monoclinic YSc2InN4 in #12, neutral Sc on the Y site, pure-element reservoirs, 32-atom supercell by SevenNet-l3i5 (machine-learned potential) → defect formation energy -0.38 eV